DFT results

Calculations on GaAlPSb (space group R3m) with GGA-PBEsol yield a mean atomic volume of 24.3 Å³ per atom.